Computed values

1. LaNiAg [No. 63]: r2SCAN ħω_p 3.89 eV, rms band velocity at the Fermi level 4.08 ×10⁵ m/s, ρλ 14.5 ×10⁻¹⁶ Ω m², ħω_p,min 3.47 eV, maximum plasma frequency 4.21 eV, best-axis ρλ 13.4 ×10⁻¹⁶ Ω m²
2. L21 Ni2CuSn: r2SCAN ħω_p 6.85 eV, rms band velocity at the Fermi level 6.76 ×10⁵ m/s, ρλ 7.12 ×10⁻¹⁶ Ω m²
3. La2Ir4GaGe3 [No. 115]: r2SCAN ħω_p 3.69 eV, rms band velocity at the Fermi level 4.02 ×10⁵ m/s, ρλ 15.9 ×10⁻¹⁶ Ω m², ħω_p,min 2.51 eV, maximum plasma frequency 4.15 eV, best-axis ρλ 13.0 ×10⁻¹⁶ Ω m²
4. FeNiP6 [C2/m]: r2SCAN ħω_p 0.77 eV, rms band velocity at the Fermi level 2.64 ×10⁵ m/s, ρλ 245 ×10⁻¹⁶ Ω m², ħω_p,min 0.57 eV, maximum plasma frequency 0.94 eV, best-axis ρλ 170 ×10⁻¹⁶ Ω m²
5. Mg3Pt3In2 [No. 193]: r2SCAN ħω_p 4.70 eV, rms band velocity at the Fermi level 6.69 ×10⁵ m/s, ρλ 16.7 ×10⁻¹⁶ Ω m², ħω_p,min 4.67 eV, maximum plasma frequency 4.76 eV, best-axis ρλ 16.6 ×10⁻¹⁶ Ω m²
6. Zr3CuS [No. 63]: r2SCAN ħω_p 2.70 eV, rms band velocity at the Fermi level 2.31 ×10⁵ m/s, ρλ 16.9 ×10⁻¹⁶ Ω m², ħω_p,min 2.09 eV, maximum plasma frequency 3.41 eV, best-axis ρλ 11.5 ×10⁻¹⁶ Ω m²
7. LiAg2F4 [Fddd]: r2SCAN ħω_p 0.80 eV, rms band velocity at the Fermi level 1.23 ×10⁵ m/s, ρλ 105 ×10⁻¹⁶ Ω m², ħω_p,min 0.26 eV, maximum plasma frequency 1.18 eV, best-axis ρλ 51.8 ×10⁻¹⁶ Ω m²
8. Y2CoRuGa [No. 44]: r2SCAN ħω_p 3.70 eV, rms band velocity at the Fermi level 4.03 ×10⁵ m/s, ρλ 16.1 ×10⁻¹⁶ Ω m², ħω_p,min 2.56 eV, maximum plasma frequency 4.84 eV, best-axis ρλ 10.5 ×10⁻¹⁶ Ω m²
9. Pd2Ag5Au2 [No. 2]: r2SCAN ħω_p 6.61 eV, rms band velocity at the Fermi level 10.1 ×10⁵ m/s, ρλ 11.8 ×10⁻¹⁶ Ω m², ħω_p,min 5.88 eV, maximum plasma frequency 6.98 eV, best-axis ρλ 10.8 ×10⁻¹⁶ Ω m²
10. La4Cu3Ge [No. 25]: r2SCAN ħω_p 1.91 eV, rms band velocity at the Fermi level 2.07 ×10⁵ m/s, ρλ 32.0 ×10⁻¹⁶ Ω m², ħω_p,min 0.85 eV, maximum plasma frequency 2.33 eV, best-axis ρλ 22.7 ×10⁻¹⁶ Ω m²
11. CePd5Al2 [No. 139]: r2SCAN ħω_p 3.48 eV, rms band velocity at the Fermi level 3.79 ×10⁵ m/s, ρλ 20.1 ×10⁻¹⁶ Ω m², ħω_p,min 2.77 eV, maximum plasma frequency 3.79 eV, best-axis ρλ 16.7 ×10⁻¹⁶ Ω m²
12. Nb14WRh [Cmmm]: r2SCAN ħω_p 5.81 eV, rms band velocity at the Fermi level 4.88 ×10⁵ m/s, ρλ 7.60 ×10⁻¹⁶ Ω m², ħω_p,min 4.94 eV, maximum plasma frequency 6.94 eV, best-axis ρλ 5.35 ×10⁻¹⁶ Ω m²
13. Ru5Al6 [Immm]: r2SCAN ħω_p 4.22 eV, rms band velocity at the Fermi level 3.95 ×10⁵ m/s, ρλ 12.6 ×10⁻¹⁶ Ω m², ħω_p,min 3.59 eV, maximum plasma frequency 5.24 eV, best-axis ρλ 8.73 ×10⁻¹⁶ Ω m²
14. TaZnAl [Amm2]: r2SCAN ħω_p 2.82 eV, rms band velocity at the Fermi level 5.03 ×10⁵ m/s, ρλ 32.2 ×10⁻¹⁶ Ω m², ħω_p,min 2.55 eV, maximum plasma frequency 3.23 eV, best-axis ρλ 26.5 ×10⁻¹⁶ Ω m²
15. Sr3Au2Sn7 [No. 10]: r2SCAN ħω_p 3.40 eV, rms band velocity at the Fermi level 6.10 ×10⁵ m/s, ρλ 28.4 ×10⁻¹⁶ Ω m², ħω_p,min 2.12 eV, maximum plasma frequency 3.94 eV, best-axis ρλ 21.9 ×10⁻¹⁶ Ω m²
16. CmTiO4 [No. 13]: r2SCAN ħω_p 1.15 eV, rms band velocity at the Fermi level 1.42 ×10⁵ m/s, ρλ 56.6 ×10⁻¹⁶ Ω m², ħω_p,min 0.96 eV, maximum plasma frequency 1.30 eV, best-axis ρλ 45.9 ×10⁻¹⁶ Ω m²
17. Sc5Bi4 [I4/m]: r2SCAN+rVV10 ħω_p 1.25 eV, rms band velocity at the Fermi level 1.88 ×10⁵ m/s, ρλ 63.2 ×10⁻¹⁶ Ω m², ħω_p,min 0.74 eV, maximum plasma frequency 1.89 eV, best-axis ρλ 29.2 ×10⁻¹⁶ Ω m²
18. Ba5Pd2Au [No. 140]: r2SCAN ħω_p 1.79 eV, rms band velocity at the Fermi level 2.74 ×10⁵ m/s, ρλ 45.2 ×10⁻¹⁶ Ω m², ħω_p,min 1.56 eV, maximum plasma frequency 2.17 eV, best-axis ρλ 30.4 ×10⁻¹⁶ Ω m²
19. CaRu3B2 [No. 191]: r2SCAN ħω_p 4.60 eV, rms band velocity at the Fermi level 4.14 ×10⁵ m/s, ρλ 11.1 ×10⁻¹⁶ Ω m², ħω_p,min 3.71 eV, maximum plasma frequency 5.98 eV, best-axis ρλ 6.84 ×10⁻¹⁶ Ω m²
20. Ag2Au [No. 12]: r2SCAN ħω_p 7.93 eV, rms band velocity at the Fermi level 12.5 ×10⁵ m/s, ρλ 10.1 ×10⁻¹⁶ Ω m², ħω_p,min 7.61 eV, maximum plasma frequency 8.39 eV, best-axis ρλ 8.65 ×10⁻¹⁶ Ω m²
21. Fe2NiPt5 [No. 55]: r2SCAN ħω_p 4.91 eV, rms band velocity at the Fermi level 4.68 ×10⁵ m/s, ρλ 11.6 ×10⁻¹⁶ Ω m², ħω_p,min 4.85 eV, maximum plasma frequency 5.04 eV, best-axis ρλ 11.3 ×10⁻¹⁶ Ω m²
22. RhPt6Au [P4/mmm]: r2SCAN ħω_p 6.21 eV, rms band velocity at the Fermi level 4.78 ×10⁵ m/s, ρλ 7.20 ×10⁻¹⁶ Ω m², ħω_p,min 5.60 eV, maximum plasma frequency 6.50 eV, best-axis ρλ 6.58 ×10⁻¹⁶ Ω m²
23. Ba2Pd6ZnSn [No. 12]: r2SCAN ħω_p 3.01 eV, rms band velocity at the Fermi level 5.20 ×10⁵ m/s, ρλ 29.2 ×10⁻¹⁶ Ω m², ħω_p,min 2.49 eV, maximum plasma frequency 3.36 eV, best-axis ρλ 23.7 ×10⁻¹⁶ Ω m²
24. HfTa3C4 [No. 221]: r2SCAN ħω_p 7.35 eV, rms band velocity at the Fermi level 9.28 ×10⁵ m/s, ρλ 8.51 ×10⁻¹⁶ Ω m²
25. YRuAl [No. 62]: r2SCAN ħω_p 2.83 eV, rms band velocity at the Fermi level 3.48 ×10⁵ m/s, ρλ 22.9 ×10⁻¹⁶ Ω m², ħω_p,min 2.32 eV, maximum plasma frequency 3.44 eV, best-axis ρλ 14.8 ×10⁻¹⁶ Ω m²
26. Mg3Ag2Au2 [No. 12]: r2SCAN ħω_p 7.82 eV, rms band velocity at the Fermi level 12.2 ×10⁵ m/s, ρλ 10.1 ×10⁻¹⁶ Ω m², ħω_p,min 7.52 eV, maximum plasma frequency 7.98 eV, best-axis ρλ 9.71 ×10⁻¹⁶ Ω m²
27. La3NiBi [No. 62]: r2SCAN+rVV10 ħω_p 1.03 eV, rms band velocity at the Fermi level 2.09 ×10⁵ m/s, ρλ 104 ×10⁻¹⁶ Ω m², ħω_p,min 0.64 eV, maximum plasma frequency 1.38 eV, best-axis ρλ 62.9 ×10⁻¹⁶ Ω m²
28. BaPt2 [P6/mmm]: r2SCAN ħω_p 1.13 eV, rms band velocity at the Fermi level 3.43 ×10⁵ m/s, ρλ 165 ×10⁻¹⁶ Ω m², ħω_p,min 1.13 eV, maximum plasma frequency 1.14 eV, best-axis ρλ 153 ×10⁻¹⁶ Ω m²
29. ScCu12 [No. 139]: r2SCAN ħω_p 5.36 eV, rms band velocity at the Fermi level 5.90 ×10⁵ m/s, ρλ 11.0 ×10⁻¹⁶ Ω m², ħω_p,min 4.49 eV, maximum plasma frequency 5.75 eV, best-axis ρλ 9.95 ×10⁻¹⁶ Ω m²
30. NpC [No. 166]: r2SCAN ħω_p 3.42 eV, rms band velocity at the Fermi level 3.29 ×10⁵ m/s, ρλ 16.0 ×10⁻¹⁶ Ω m², ħω_p,min 3.38 eV, maximum plasma frequency 3.50 eV, best-axis ρλ 15.6 ×10⁻¹⁶ Ω m²
31. Ho7Au2Te2 [C2/m]: r2SCAN ħω_p 2.17 eV, rms band velocity at the Fermi level 2.97 ×10⁵ m/s, ρλ 33.8 ×10⁻¹⁶ Ω m², ħω_p,min 0.81 eV, maximum plasma frequency 3.47 eV, best-axis ρλ 14.2 ×10⁻¹⁶ Ω m²
32. Ba5PdN [No. 15]: r2SCAN ħω_p 1.23 eV, rms band velocity at the Fermi level 2.35 ×10⁵ m/s, ρλ 80.6 ×10⁻¹⁶ Ω m², ħω_p,min 1.11 eV, maximum plasma frequency 1.32 eV, best-axis ρλ 72.1 ×10⁻¹⁶ Ω m²